Simulation summary

Q: What does TASK give for Cu$_2$MnSSe$_3$Si (Cm, No. 8) (in the unit cell of Cu$_2$CdSiSSe$_3$)?
A: The magnetic moment is 0.62 Bohr magnetons per atom.